DFT results

Compound; Space group; Method; Result
Mg6NbGa12; R-3; r²SCAN; "ε_1 at 633 nm -27; Im(ε) at 633 nm 35"
Cs6H2ClF3; C2/m; r2SCAN+rVV10; "electron DOS effective mass 1.3 m₀; conduction-band effective DOS at 300 K 3.9e+19 cm⁻³; energy distance from the lowest conduction band to the next 0.04 eV; effective mass of a hole (m*_h) 19 m₀; m_dh* 16 m₀; N_V (300 K) 1.6e+21 cm⁻³"
monoclinic K3La2YS6; C2/m, monoclinic; r2SCAN+rVV10; "K 3p orbital occupancy per atom 6.0; barycentre of the filled part of the K 3p band referenced to the valence band edge E_v -12.47 eV; La 5d orbital occupancy per atom 1.7; La 4f orbital occupancy per atom 0.2; barycentre of the filled part of the La 4f band referenced to the valence band edge E_v -0.63 eV; Y 4d orbital occupancy per atom 1.7"
monoclinic Pt3GaSi2; P21/m, monoclinic; r²SCAN; average interband ε₂ between 800 and 2500 nm 37
orthorhombic YAu7Al5; Imm2, orthorhombic; r²SCAN; (ρλ)_max (worst transport axis) 29.5 ×10⁻¹⁶ Ω m²
monoclinic Sr2Ca2MnFe3O12; Pm, monoclinic; r2SCAN+U; "magnetisation μ_0M 0.79 T; degree of spin polarisation at the Fermi energy 100 %"
CuAs2Cl; R3m; r2SCAN+rVV10; barycentre of the filled part of the Cl 3p band referenced to the valence band edge E_v -4.20 eV
triclinic MnHfV2O6; P1, triclinic; r2SCAN+U; "pressure derivative of the band gap -10.2 meV/GPa; theoretical derivative of the band gap with respect to ln V 1.91 eV; theoretical direct-gap volume deformation potential a_V 1.90 eV; log-log slope of magnetic moment versus volume 0.19; modulus of hydrostatic compression 187 GPa"
GdCrF6; R-3; r2SCAN+U; formation energy -3.7 eV/atom
tetragonal Nb3W4Cr; P4/mmm, tetragonal; r²SCAN; theoretical E_g^SOC 0.00 eV
monoclinic Ca2MgWO6; C2/m, monoclinic; r²SCAN; theoretical energy gap 3.6 eV
monoclinic W2CoP3; C2/m, monoclinic; r²SCAN; "G-modulus 109 GPa; Young's modulus 278 GPa; Poisson's ratio 0.27; ρ 10.4 g/cm^3; modulus of hydrostatic compression 199 GPa; universal anisotropic index 0.76"